Calculated properties

r²SCAN+rVV10 predicts that P substituting for Mo at the coincidence interface of tetragonal MoSi2(110) with two sheets of graphene (one solute atom per 0.71 nm², matched at 4:13 surface cells, rotated by 13.9°, graphene strained by 2.1% and 1.8%) (remark: not checked against measurements; an idealized interface, with no sites tried inside the graphene) has an E_seg^FS, substitutional solute from bulk MoSi2 to the MoSi2 fracture surface (negative = bound) of -4.51 eV.